C18H10F2N2O in No. 2
functional: r2SCAN+rVV10
nearest neighbours (C–H): 1.08 Å
nearest neighbours (C–N): 1.30 Å
nearest neighbours (C–F): 1.34 Å
nearest neighbours (C–O): 1.36 Å
nearest neighbours (C–C): 1.38 Å

Li4HfTiO6 in C2
functional: r²SCAN
nearest neighbours (Ti–O): 1.94 Å
nearest neighbours (Li–O): 2.05 Å
nearest neighbours (Hf–O): 2.07 Å

Ba3U2O7 in No. 5
functional: r2SCAN+U
nearest neighbours (U–O): 2.23 Å
nearest neighbours (Ba–O): 2.52 Å

Ta5Sn in No. 65
functional: r²SCAN
nearest neighbours (Ta–Ta): 2.83 Å
nearest neighbours (Ta–Sn): 2.89 Å

K6SrI8 in No. 225
functional: r2SCAN+rVV10
nearest neighbours (Sr–I): 3.29 Å
nearest neighbours (K–I): 3.49 Å

K2AcReO6 in Fm-3m
functional: r²SCAN
nearest neighbours (Re–O): 1.88 Å
nearest neighbours (Ac–O): 2.46 Å
nearest neighbours (K–O): 3.08 Å

GaSn4Sb5 in No. 160
functional: r2SCAN+rVV10
nearest neighbours (Ga–Sb): 2.62 Å
nearest neighbours (Sn–Sb): 2.81 Å

La2Pt4AuSn3 in No. 115
functional: r²SCAN
nearest neighbours (Pt–Sn): 2.57 Å
nearest neighbours (Pt–Au): 2.71 Å
nearest neighbours (La–Pt): 3.41 Å

4Ha-NbSe2
functional: r2SCAN+rVV10
nearest neighbours (Nb–Se): 2.60 Å

SrCa4Ir in No. 71
functional: r²SCAN
nearest neighbours (Ir–Ir): 2.75 Å
nearest neighbours (Ca–Ir): 2.87 Å
nearest neighbours (Sr–Ca): 4.04 Å

Lu2FeB6 in No. 55
functional: r²SCAN
nearest neighbours (B–B): 1.68 Å
nearest neighbours (Fe–B): 2.24 Å
nearest neighbours (Lu–B): 2.49 Å

Mg5In5Ga2 in No. 12
functional: r²SCAN
nearest neighbours (Mg–Ga): 2.99 Å
nearest neighbours (In–Ga): 3.05 Å
nearest neighbours (Mg–In): 3.05 Å

C11H18N2Sn in P-1
functional: r2SCAN+rVV10
nearest neighbours (H–C): 1.08 Å
nearest neighbours (N–C): 1.36 Å
nearest neighbours (C–C): 1.39 Å
nearest neighbours (N–Sn): 2.06 Å

Ti5GaSn3 in P63/mcm
functional: r²SCAN
nearest neighbours (Ti–Ga): 2.60 Å
nearest neighbours (Ti–Ti): 2.78 Å
nearest neighbours (Ti–Sn): 2.83 Å

MgInVO4 in No. 91
functional: r2SCAN+U
nearest neighbours (V–O): 2.00 Å
nearest neighbours (In–O): 2.06 Å
nearest neighbours (Mg–O): 2.07 Å

YMnAlO5 in Pbam
functional: r2SCAN+U
nearest neighbours (Al–O): 1.79 Å
nearest neighbours (Mn–O): 1.88 Å
nearest neighbours (Y–O): 2.31 Å

RbPt2O3 in No. 166
functional: r²SCAN
nearest neighbours (Pt–O): 2.04 Å
nearest neighbours (Rb–O): 2.95 Å

SrCo4Ga8 in No. 139
functional: r²SCAN
nearest neighbours (Co–Co): 2.52 Å
nearest neighbours (Co–Ga): 2.53 Å
nearest neighbours (Sr–Ga): 3.02 Å

Pd8TeSe2 in No. 12
functional: r²SCAN
nearest neighbours (Pd–Se): 2.47 Å
nearest neighbours (Pd–Te): 2.68 Å

Ca2Au2In in Immm
functional: r²SCAN
nearest neighbours (Au–Au): 2.77 Å
nearest neighbours (Au–In): 2.84 Å
nearest neighbours (Ca–Au): 3.15 Å

CsMnSbS3 in No. 63
functional: r2SCAN+rVV10
nearest neighbours (Mn–S): 2.37 Å
nearest neighbours (Sb–S): 2.76 Å
nearest neighbours (Cs–S): 3.52 Å

YTiBO5 in No. 15
functional: r²SCAN
nearest neighbours (B–O): 1.49 Å
nearest neighbours (Ti–O): 1.83 Å
nearest neighbours (Y–O): 2.17 Å

Na6Mo10O33 in P-1
functional: r²SCAN
nearest neighbours (Mo–O): 1.70 Å
nearest neighbours (Na–O): 2.31 Å

Cs2MnO4 in No. 62
functional: r2SCAN+U
nearest neighbours (Mn–O): 1.64 Å
nearest neighbours (Cs–O): 2.98 Å